At the DFT (r2SCAN) level, a neutral Ti-site vacancy (VTi) (6-fold site) in Ti3ZnC2 (P6_3/mmc, #194) (48-atom cell, chemical potentials of the pure elements) shows a formation energy of 7.7 eV.

At the DFT (r2SCAN) level, a neutral Sc vacancy (site 1 of 3) in Sc3As2 (Pnma) (40-atom cell, As-rich) shows a formation energy of 0.4 eV.

At the hybrid DFT (HSE06) level, neutral antisite Pd on the Au sublattice (PdAu) in Pt3Pd4Au (C2/m, #12) (32-atom cell, chemical potentials of the pure elements) (remark: doubtful: it includes the strain energy of another functional's geometry) shows a formation energy of 0.1 eV.

At the optPBE-vdW level, the neutral vacancy (VI) (site 3 of 4) in I (C2, #5) (24-atom cell, chemical potentials of the pure elements) (remark: doubtful: it includes the strain energy of another functional's geometry) shows a formation energy of 0.6 eV.

According to DFT (r2SCAN), neutral antisite Nb on the Au sublattice (Nb_Au) in Nb2VAu2 (I4/mmm, #139) (25-atom cell, chemical potentials of the pure elements) has a formation energy of 1.1 eV.

At the hybrid DFT (HSE06) level, a neutral Sr-site vacancy (VSr) in SrMnP (P4/nmm, #129) (24-atom cell, chemical potentials of the pure elements) (remark: doubtful: it includes the strain energy of another functional's geometry) shows a formation energy of 1.6 eV.

According to PET-OMat-S (machine-learned potential), a neutral Si-site vacancy (VSi) (site 2 of 8) in TiPt4Pd3Si8 (Pm, #6) (32-atom cell, chemical potentials of the pure elements) has a formation energy of 1.0 eV.

According to rVV10, a neutral W-site vacancy (VW) in NbWS3Se (Pm, #6) (36-atom cell, chemical potentials of the pure elements) has a formation energy of 4.6 eV.

At the DFT (PBEsol) level, a neutral Bi-site vacancy (VBi) in BiP (P2/m, #10) (supercell of 32 atoms, under bismuth-rich conditions) shows a formation energy of 1.4 eV.

At the MS-B86bl level, a neutral Se-site vacancy (VSe) (next to 3 Cu and 1 Pd) in PdCu2Se4 (Imma, #74) (28-atom cell, chemical potentials of the pure elements) (remark: doubtful: it includes the strain energy of another functional's geometry) shows a formation energy of 0.5 eV.

At the r2SCAN+rVV10 level, the neutral H interstitial (H_i) in Y3In3TiS8 (R-3m, #166) (30-atom cell, chemical potentials of the pure elements) shows a formation energy of 1.1 eV.

According to hybrid DFT (HSE06), a neutral Ag-site vacancy (VAg) (site 3 of 3) in Mg6Ag5Sn (C2/m, #12) (24-atom cell, chemical potentials of the pure elements) (remark: doubtful: it includes the strain energy of another functional's geometry) has a formation energy of 0.6 eV.

At the BEEF-vdW level, the neutral O interstitial (O_i) in Y2ZrN3 (I4/mmm, #139) (30-atom cell, chemical potentials of the pure elements) (remark: doubtful: it includes the strain energy of another functional's geometry) shows a formation energy of -1.2 eV.

According to optPBE-vdW, neutral antisite Ni on the Mo sublattice (NiMo) in MoNi7 (Fm-3m, #225) (supercell of 32 atoms, under nickel-rich conditions) (remark: doubtful: it includes the strain energy of another functional's geometry) has a formation energy of -0.4 eV.

According to vdW-DF-C09, a neutral Ga-on-As antisite (next to 3 Ga and 1 In) in In2Ga2P3As (Pm) (32-atom cell, from the pure elements) (remark: doubtful: it includes the strain energy of another functional's geometry) has a formation energy of 1.7 eV.

According to hybrid DFT (HSE06), a neutral Fe vacancy (site 2 of 3) in Fe5NiB6 (Amm2) (36-atom cell, from the pure elements) (remark: doubtful: it includes the strain energy of another functional's geometry) has a formation energy of 1.4 eV.

According to DFT (PBEsol), a neutral P vacancy (site 1 of 4) in Ga6P4AsSb (P3m1) (36-atom cell, from the pure elements) has a formation energy of 2.9 eV.

According to DFT (r2SCAN), a neutral P vacancy in GaAl3P2As2 (Cmm2) (32-atom cell, from the pure elements) has a formation energy of 4.5 eV.

According to r2SCAN+rVV10, a neutral N-site vacancy (VN) (site 5 of 8) in ordered Sc0.5Al0.5N (Pm, #6) (32-atom cell, chemical potentials of the pure elements) (remark: doubtful: it includes the strain energy of another functional's geometry) has a formation energy of 5.8 eV.

At the MS2 level, a neutral Ca vacancy in Ca2H3Br (P-3m1) (54-atom cell, from the pure elements) (remark: doubtful: it includes the strain energy of another functional's geometry) shows a formation energy of 3.7 eV.

According to PET-OMat-S (machine-learned potential), a neutral Sc-site vacancy (VSc) (site 2 of 4) in Y2Sc4InN7 (Imm2, #44) (28-atom cell, chemical potentials of the pure elements) has a formation energy of 8.9 eV.

According to AM05, a neutral Hf-site vacancy (VHf) (site 4 of 4) in ordered Hf0.875Ti0.125C (P4/mmm, #123) (32-atom cell, chemical potentials of the pure elements) (remark: doubtful: it includes the strain energy of another functional's geometry) has a formation energy of 9.7 eV.

According to DFT (PBEsol), neutral antisite Al on the Ga sublattice (AlGa) in ordered Ga0.125Al0.875P (P3m1, #156) (64-atom cell, chemical potentials of the pure elements) has a formation energy of -0.4 eV.

According to SG4, neutral antisite Rh on the Y sublattice (RhY) in YRh2Sn (P4/mmm, #123) (32-atom cell, chemical potentials of the pure elements) (remark: doubtful: it includes the strain energy of another functional's geometry) has a formation energy of 2.9 eV.

According to DFT (r2SCAN), a neutral Pd-on-Te antisite in Cs2PdSeTe (Imm2) (35-atom cell, from the pure elements) has a formation energy of 2.6 eV.

According to r2SCAN+rVV10, neutral interstitial La (La_i) in Ba4La3YTe8 (R-3m, #166) (32-atom cell, chemical potentials of the pure elements) has a formation energy of 3.0 eV.

According to DFT (PBEsol), a neutral Pd vacancy in Mg5Pd (P4/mmm) (24-atom cell, Pd-rich) has a formation energy of 1.7 eV.

At the PET-MAD-S 1.6 (machine-learned potential) level, a neutral Pt-site vacancy (VPt) in BaPtAl6 (P4/mmm, #123) (32-atom cell, chemical potentials of the pure elements) shows a formation energy of 4.5 eV.

At the PET-OMat-S (machine-learned potential) level, a neutral C vacancy (site 2 of 6) in TiSi2C3 (Cm) (48-atom cell, from the pure elements) shows a formation energy of 1.7 eV.

At the hybrid DFT (HSE06) level, a neutral Pd vacancy (14-fold site) in Y2Pd6B (P4/mmm) (36-atom cell, from the pure elements) (remark: doubtful: it includes the strain energy of another functional's geometry) shows a formation energy of 1.3 eV.

According to vdW-DF-cx, neutral antisite vanadium on the Te sublattice (site 2 of 4) in WMo2VTe8 (Pmm2, #25) (24-atom cell, chemical potentials of the pure elements) (remark: doubtful: it includes the strain energy of another functional's geometry) has a formation energy of 3.4 eV.

According to SevenNet-0 (machine-learned potential), a neutral Au-site vacancy (VAu) in K3AuSe2 (R-3c, #167) (24-atom cell, chemical potentials of the pure elements) has a formation energy of 1.3 eV.